ordered Mg0.75Cd0.25Te0.75S0.25 (R3m) was studied in rSCAN, where its enthalpy of mixing ΔH_mix from the P-43m end members Mg3CdTe4 and Mg3CdS4 equals 31.60 meV atom⁻¹.